DFT results

Task: estimate the HSE06 on r2SCAN+rVV10 geometries result for Mg substituting for Al at the 180° domain wall on (10-10) in wurtzite AlN (inversion boundary IDB* with zigzag structure, defect with q = -1, periodic wall area 93 Å² per defect, wall moved without bending) (remark: not checked against measurements; uncorrected for its images' field, which can attract the wall).
Answer: activation energy for the domain wall to step through the defect (easier direction) 2.981 eV, energy barrier for the DW to step through the point defect, hard direction of motion 3.186 eV, overall activation energy for the domain wall to cross the defect, easier direction 3.186 eV and overall activation energy for the domain wall to cross the defect, harder direction 3.215 eV

Q: What does PBEsol on r2SCAN+rVV10 geometries give for Si in place of Al at the 180° domain wall on (10-10) in wurtzite AlN (the zigzag inversion boundary IDB*, at +4% biaxial strain across the polar axis, charge +1, one defect per 94 Å² of wall, wall moving held flat) (remark: not checked against measurements; uncorrected for its images' field, which can attract the wall)?
A: The activation energy for the domain wall to step through the defect (easier direction) is 2.208 eV, the energy barrier for the DW to step through the point defect, hard direction of motion is 2.354 eV, the overall activation energy for the domain wall to cross the defect, easier direction is 2.293 eV and the overall activation energy for the domain wall to cross the defect, harder direction is 2.354 eV.

Task: estimate the PBEsol on r2SCAN+rVV10 geometries result for a vacancy of Pb at the 180° domain wall on (110) in tetragonal PbTiO3 (with a and b clamped to SrTiO3, charge -2, defect at (0, 0, 0) of the non-polar parent's cell, one defect per 91 Å² of wall) (remark: not checked against measurements; uncorrected for its images' field, which can attract the wall).
Answer: activation energy for the domain wall to step through the defect (easier direction) 0.250 eV, energy barrier for the DW to step through the point defect, hard direction of motion 0.250 eV, overall activation energy for the domain wall to cross the defect, easier direction 0.430 eV and overall activation energy for the domain wall to cross the defect, harder direction 0.430 eV

Q: What does LDA on r2SCAN+rVV10 geometries give for an O-site vacancy at the (100)-plane 180° domain wall in Pca2₁ orthorhombic HfO2 (tetragonal order parameter of equal sign on both sides, polar layers in registry, charge q = +2, defect at (0.25, 0.25, 0.25) referred to the nonpolar parent cell, O site (CN 4), 51 Å² of wall per defect, wall moves by O shifting within its tetrahedral cation cage) (remark: not checked against measurements; the fixed cell favours places midway through a step; depends on the cell's width; uncorrected for its images' field, which can attract the wall)?
A: The activation energy for the domain wall to step through the defect (easier direction) is 0.007 eV, the energy barrier for the DW to step through the point defect, hard direction of motion is 0.183 eV, the overall activation energy for the domain wall to cross the defect, easier direction is 0.609 eV and the overall activation energy for the domain wall to cross the defect, harder direction is 0.618 eV.